1. SnPd3Sb2 [P21/m, #11]: r²SCAN free-carrier plasma frequency 4.67 eV, Fermi velocity v_F (rms) 6.10 ×10⁵ m/s, interconnect figure of merit ρλ 15.0 ×10⁻¹⁶ Ω m², min. plasma freq. 3.56 eV, maximum plasma energy ħω_p 5.58 eV, figure of merit ρλ along the optimal transport axis 11.1 ×10⁻¹⁶ Ω m²